Formula	Space group	Theory	Bulk elastic modulus [GPa]
Al<sub>6</sub>Hf<sub>3</sub>Sc<sub>2</sub>Zr	Imm2	PET-OMAD-S (machine-learned potential)	95
Ag<sub>5</sub>Cu<sub>3</sub>	Pmm2	MACE-MPA-0 (machine-learned potential)	93